DFT results

With PBEsol, we obtain for strontium lanthanum scandium oxide (SrLaScO4) (space group I4mm, No. 107) (remark: without LO-TO splitting) an ω_max(Γ) of 625 1/cm.
Calculations on Ag2Al2SeS3 (space group C2/m) with vdW-DF3-opt2 yield an electron effective mass m* of 0.47 m0.
Calculations on Ge5C3 (space group P-4m2) with r2SCAN yield a calculated band gap E_g of 0.00 eV.
With r2SCAN, we obtain for MnNi2Li (space group Fm-3m) (on the lattice of MnPd2Li) a net spin moment of 1.27 μ_B/atom.
Calculations on lead zinc selenide (Pb5ZnSe6) (space group C2/m, No. 12) (+3% uniaxial strain along [001], other dimensions held) with HSE06 yield a calculated direct band gap of 1.224 eV.
Calculations on scandium nickel vanadium oxide (Sc2NiVO6) (space group R3, No. 146) with r2SCAN yield a net spin moment of 0.30 μ_B/atom.
Calculations on MnAu3Ga (space group P21/m) with r2SCAN+rVV10 yield a density of states within about 0.2 eV of the Fermi energy of 0.283 states/eV per atom, a spin polarization around the Fermi energy of -8.24 % and a largest on-site spin moment of 4.287 μB.
With r2SCAN, we obtain for Sc3TaCo4 intermetallic (space group P4/mmm, No. 123) (-1% biaxial strain in the (001) plane) a density of states within about 0.2 eV of the Fermi energy of 0.773 states/eV per atom, an elastic strain energy of 2.348 meV/atom and a half-trace of the in-plane stress tensor (compression negative) of -2.106 GPa.
Calculations on scandium indium lead bromide (ScInPbBr6) (space group P312, No. 149) with SevenNet-l3i5 (machine-learned potential) yield a C44 of 4.63 GPa, a ν_VRH of 0.342, a v_L (polycrystal) of 1.915 km/s, a transverse elastic wave velocity in the polycrystal of 0.939 km/s and a θ_D from elastic constants of 93.13 K.
Calculations on PbGe3 (space group I-42d) with PET-OMat-S (machine-learned potential) yield a formation energy from the elements of 0.15 eV per atom.
Calculations on cubic double perovskite Ba2ZnWO6 with PBEsol yield a polycrystalline shear modulus in the Voigt-Reuss-Hill approximation of 62.57 GPa, a Young's modulus (Voigt–Reuss–Hill average) of 163.8 GPa, a ν_VRH of 0.309, a v_L (polycrystal) of 5.397 km/s and a transverse elastic wave velocity in the polycrystal of 2.836 km/s.
Calculations on TiMnCo4Sn2 intermetallic (space group P4/nmm, No. 129) with PBEsol yield an a-axis lattice constant of 4.217 angstrom, a c lattice constant of 11.89 angstrom, a D_calc of 9.043 g/cm³ and an average distance from each atom to its closest neighbor of 2.570 angstrom.
With LDA, we obtain for vanadium molybdenum oxide (V2MoO8) (space group C2/m, No. 12) a density of states within about 0.4 eV of the Fermi energy of 0.177 states/eV per atom.
Calculations on FeTa2Ga2 intermetallic (space group P4/mbm, No. 127) with rSCAN yield a net spin moment of 0.45 μ_B/atom.
With MACE-MPA-0 (machine-learned potential), we obtain for AlCo3Ag intermetallic (space group R3m, No. 160) a min. optical phonon freq. at Γ (imag. as negative) of 62.72 1/cm.
Calculations on C40 CrSi2 (space group P6222) (+1.5% biaxial strain in the (0001) plane, other dimensions held) with PBEsol yield an elastic strain energy of 7.821 meV/atom and a half-trace of the in-plane stress tensor (compression negative) of 6.966 GPa.